## the reaction HCHO* → HCO* + H* on Rh(100)
RPBE//rev-vdW-DF2 results
remark: not checked against measurements
ΔE of reaction with adsorbates at infinite separation: -0.56 eV

## cleavage of Si₂Cl₆* into SiCl₂SiCl₃* + Cl* on a CoSi₂(111) slab terminated by Si and pre-covered by 0.7 iPr-dad per nm², 1.49 nm² cell, iPr-dad: 1,4-diisopropyl-1,4-diazabutadiene
optB88-vdW//rev-vdW-DF2 results
remark: the same calculation in rev-vdW-DF2 missed its lab check on clean surfaces' barriers; the clean surface's cell may differ in width
ETS(covered) − ETS(clean), both relative to the gas phase: -0.31 eV

## WO3 in P21/c, Pt on W's site
r²SCAN results
remark: this charge state isn't settled
platinum Bader net charge at a total defect charge of +4: 2.11 e
platinum Bader net charge at a total defect charge of +1: 2.21 e
platinum Bader net charge at a total defect charge of 0: 2.16 e
platinum Bader net charge at a total defect charge of -1: 2.01 e
platinum Bader net charge at a total defect charge of -2: 1.94 e

## AlCpCl2 adsorbed on Al/Cu-terminated η2-CuAl(001) (axes b < c < a)
detailed balance with unit sticking on optB88-vdW//rev-vdW-DF2 results
remark: the same calculation in rev-vdW-DF2 missed its lab check on binding energies
log10 of the rate constant for desorption in s⁻¹ at 200 °C: -7.5
log10 of the rate constant for desorption in s⁻¹ at 300 °C: -3.2
log10 of the rate constant for desorption in s⁻¹ at 400 °C: -0.2